When a nanosheet of strontium dithionate (SrS2O6) (R3) (4L) is calculated with r²SCAN+D3(BJ) (remark: doubtful), the valence band maximum below the vacuum level is 8.2 eV.
We ran PET-MAD-S 1.6 (machine-learned potential) on Mg6S4TeSe (P1) and found that its transverse sound velocity v_t of the polycrystalline aggregate is 2.679 km s⁻¹ and its Debye temperature (elastic) is 306.4 K.
We ran sX-LDA on Cu2O3Si (Cmc2_1) and found that its calculated smallest valence-to-conduction band gap at the same k-point is 3.250 eV.
We ran PET-MAD-S 1.6 (machine-learned potential) on a neutral Se monovacancy (V_{Se}) in Cd3MgSeTe3 (R3m) (32-atom simulation cell, with respect to the elemental phases) and found that its formation energy is 3.9 eV.
We ran DFT-r2SCAN on the (0001) surface plane of Mg-In compound Mg2In3 (R-3m) (film thickness 12.2 Å) and found that its E_vac − E_F is 4.2 eV.
We ran BLYP on a neutral C monovacancy (V_{C}) (site 3 of 3) in ordered Ge0.2Si0.8C (C2) (periodic cell with 40 atoms) and found that its calculated largest eigenvalue gap in the neighborhood of the Fermi level is 0.722 eV and its calculated E_gap (HOMO-LUMO) is 0.000 eV.
When Cu on the Ni site (Cu_{Ni}) (4-fold site) in Ca-La-Ni-Ga compound CaLa2Ni4Ga2 (C2/m) (1 out of 12) is calculated with DFT-PBEsol, the energy of substitution is 0.3 eV.
When the (110) B2 AgLa surface (film thickness 15.9 Å) is calculated with DFT-r2SCAN, the density of electronic states g(E) within roughly 0.2 eV on either side of the Fermi level is 0.988 states/eV per atom.
When the (010) surface of Ti2TaRu3 (Cmmm) (19.5 Å film) is calculated with GAM (remark: doubtful: it includes the strain energy of another functional's geometry), the surface formation energy is 2.8 J m-2.
When the (100) surface plane of LiEuO2 (lithium europium oxide) (Pnma) (film thickness 16.9 Å) is calculated with DFT-r2SCAN, the electron affinity is 4.4 eV.
We ran DFT-HSE06 on In on the Zn site (In_{Zn}) in PSb3Sn2Zn2 (C2) (1 out of 8) and found that its calculated largest eigenvalue gap in the neighborhood of the Fermi level is 0.352 eV and its calculated E_gap (HOMO-LUMO) is 0.000 eV.
When a neutral O monovacancy (V_{O}) (site 2 of 2) in yttrium scandate (YScO3) (R3) (30-atom simulation cell, with respect to the elemental phases) is calculated with DFT-PBEsol, the formation energy is 6.6 eV.
When a neutral Ba monovacancy (V_{Ba}) in BBa2Pt6Sb (R-3m) (periodic cell with 30 atoms) is calculated with DFT-PBEsol (remark: doubtful: it relaxed to a cell whose proportions differ from the given one's by over 8%), the density of electronic states g(E) within roughly 0.4 eV on either side of the Fermi level is 0.419 states/eV per atom.
We ran TM on a neutral H interstitial in C (P6/mmm) (72-atom cell, from the pure elements) (remark: doubtful: it includes the strain energy of another functional's geometry) and found that its formation energy is 2.6 eV.
When the (10-10) surface plane of Hf2PdP2 (hafnium palladium phosphide) (P6_3/mmc) (film thickness 13.5 Å) is calculated with DFT-r2SCAN, the density of electronic states g(E) within roughly 0.2 eV on either side of the Fermi level is 0.300 states/eV per atom.
We ran SOGGA on the (100) surface plane of Zr-Pd compound ZrPd3 (I4/mmm) (film thickness 7.9 Å) and found that its surface formation energy is 2.3 J m-2.